Simulation summary

YIn2N3 (space group #15) was studied in PET-OMat-S (machine-learned potential), where its isotropic shear modulus μ (Hill approximation) equals 88.63 GPa, its isotropic Young's modulus in the Voigt–Reuss–Hill (VRH) scheme equals 224.5 GPa, its VRH Poisson's ratio equals 0.267, its polycrystalline longitudinal sound velocity equals 6.168 km s⁻¹, its speed of sound (shear waves, polycrystal) equals 3.479 km s⁻¹ and its Debye temperature from elastic constants equals 482.4 K.
Within DFT (PBE), Li2TaSbO6 (space group #146) is found to have an electron effective mass of 0.69 m_0.